amorphous InGaZnO4 of low density (5.53 g/cm³), In atom (neighbours O at 2.07, 2.11, 2.13, 2.15 and 2.23 Å; nearest metal Ga at 3.20 Å; 2.54 Å from the defect) at an O vacancy (charge +1; the missing O was bonded to 3 In and 1 Ga; nearest metals Ga at 1.8 Å, In at 2.3 Å, In at 2.5 Å, In at 2.7 Å and Ga at 3.3 Å)
functional: LAK on r2SCAN geometries
remark: a learned potential made the glass; this form is never the stable one in HSE06
net s spin on the atom (in its PAW sphere): 0.001 electrons
net p spin on the atom (in its PAW sphere): 0.000 electrons
net d spin on the atom (in its PAW sphere): 0.001 electrons